Task: estimate the r2SCAN+rVV10 result for ZrLa2Te5 (Pnma, no. 62).
Answer: m_e* 0.87 m₀

Q: What does r2SCAN+rVV10 give for W2TeSe3 (P-6m2, no. 187)?
A: The m_e* is 0.50 m₀.